Calculated properties

1. hydroxylated monoclinic HfO2(-111) surface (2.3 terminal OH/nm², 2.3 bridging OH/nm²), surface O atom (bonded to Hf, and to Hf of the adsorbate; accepting an H bond from O; 0.1 Å above the adsorbate-free surface's top heavy atom) beside the adsorbed product of the step O-H* + Hf(MeCp)2Me(OMe) → O-Hf(MeCp)2Me* + MeOH, at a coverage of 0.76/nm²: r2SCAN+rVV10 (remark: the product may have lower forms) d_O-Hf 2.00 angstrom, bond length between surface O and adsorbate Hf 1.95 angstrom, H-to-acceptor distance in the hydrogen bond received from oxygen 2.05 angstrom